{"compound": "Al3Sc", "space_group": "Pm-3m", "system": "He trapped at a vacancy of Al", "method": "RPBE on rescaled r2SCAN geometries", "remark": "not checked against measurements", "log10 of the vacancies per host atom needed to trap half of the He (100 °C)": -23.3, "log10 of the vacancies per host atom needed to trap half of the He (400 °C)": -13.4, "log10 of the vacancies per host atom needed to trap half of the He (800 °C)": -8.8}